First-principles data

crystal	symmetry	functional	volume [Å³/atom]
Ag₉InSnBi	Amm2, no. 38	DFT (PBEsol)	18.5
GaAl₂NAs₂	P3m1, no. 156	r2SCAN+rVV10	18.3